Simulation summary

revPBE gives strontium pyroniobate (Sr2Nb2O7) [Cmc2_1] (remark: of the electrons alone, at long wavelengths) a refractive index of 2.12 and a birefringence of 0.163. Experimentally, Sr2Nb2O7 (Cmc21) has a refractive index of 2.17 (at 589 nm, greatest principal value).